First-principles data

We ran GGA-PBEsol on rutile CoF2 (remark: not the ground state) and found that its density is 4.738 g/cm^3, its mean nearest-neighbor separation is 1.986 Å, its unit-cell parameter a is 4.640 Å, its unit-cell parameter c is 3.156 Å and its avg. NN distance at the Co site (6 neighbors) is 2.023 Å. When it is measured, the density is 4.43 g/cm³ and a = 4.699, c = 3.196 Å (rutile type). When Hg2Cu2N in P4/mmm is calculated with GGA-PBE, the density is 10.12 g/cm^3, the mean nearest-neighbor separation is 2.258 Å, the unit-cell parameter a is 3.875 Å, the unit-cell parameter c is 5.924 Å and the average distance from the Hg site to its first coordination shell is 2.784 Å. When γ-AlTi is calculated with GGA-PBEsol, the density is 3.938 g/cm^3, the mean nearest-neighbor separation is 2.795 Å, the unit-cell parameter a is 2.795 Å, the unit-cell parameter c is 4.039 Å and the avg. NN distance at the Ti site (12 neighbors) is 2.816 Å. Experimentally, AlTi (tetragonal P4/mmm) has a = 2.826, c = 4.074 Å (phase in multiphase Dy-doped Ti-Al alloy, XRD Rietveld refinement). Experimentally, AlTi (γ, L1_0, P4/mmm) has a density of 3.837 g/cm³. When antifluorite OsK2Br6 (uniaxially strained by -2% along [001]) is calculated with GGA-PBEsol, the density is 4.691 g/cm^3, the mean nearest-neighbor separation is 2.722 Å, the d_min(Br–first shell) is 2.470 Å, the maximum first-shell bond length around bromine is 2.477 Å and the average transverse strain is 0.805 %. We ran r²SCAN on AgNb in Pmma and found that its density is 9.613 g/cm^3, its mean nearest-neighbor separation is 2.754 Å, its unit-cell parameter a is 4.746 Å, its cell length b is 2.754 Å, its unit-cell parameter c is 5.307 Å and its avg. NN distance at the Ag site (12 neighbors) is 2.913 Å. We ran GGA-PBEsol on ordered CuS0.5Se0.5 in R-3m and found that its density is 6.604 g/cm^3, its mean nearest-neighbor separation is 2.436 Å, its unit-cell parameter a is 3.477 Å, its unit-cell parameter c is 17.16 Å and its avg. NN distance at the Cu site (6 neighbors) is 2.466 Å. When GaAl in R-3m is calculated with GGA-PBEsol, the density is 4.802 g/cm^3, the mean nearest-neighbor separation is 2.810 Å, the unit-cell parameter a is 2.934 Å, the unit-cell parameter c is 13.45 Å and the avg. NN distance at the Ga site (12 neighbors) is 2.872 Å. We ran r²SCAN on TaV in P-3m1 and found that its density is 11.90 g/cm^3, its mean nearest-neighbor separation is 2.626 Å, its unit-cell parameter a is 2.912 Å, its unit-cell parameter c is 8.812 Å and its avg. NN distance at the V site (12 neighbors) is 2.769 Å. We ran rev-vdW-DF2 on GaB3N2Sb2 in R3m and found that its density is 5.576 g/cm^3, its mean nearest-neighbor separation is 1.821 Å, its unit-cell parameter a is 3.426 Å, its unit-cell parameter c is 32.85 Å and its average distance from the Sb site to its first coordination shell is 2.198 Å. When Zn4SnS5 in I-4m2 is calculated with GGA-PBE, the density is 3.993 g/cm^3, the mean nearest-neighbor separation is 2.411 Å, the unit-cell parameter a is 3.917 Å, the unit-cell parameter c is 29.30 Å and the avg. NN distance at the Sn site (4 neighbors) is 2.795 Å. We ran rev-vdW-DF2 on ReMo2WSe8 in Pmm2 and found that its density is 8.086 g/cm^3, its mean nearest-neighbor separation is 2.532 Å, its unit-cell parameter a is 3.279 Å, its cell length b is 13.06 Å, its unit-cell parameter c is 5.722 Å and its avg. NN distance at the Se site (3 neighbors) is 2.544 Å. When ordered WSe0.5Te1.5 in P3m1 is calculated with rVV10, the density is 9.104 g/cm^3, the mean nearest-neighbor separation is 2.708 Å, the unit-cell parameter a is 3.533 Å, the unit-cell parameter c is 27.99 Å and the avg. NN distance at the W site (6 neighbors) is 2.721 Å.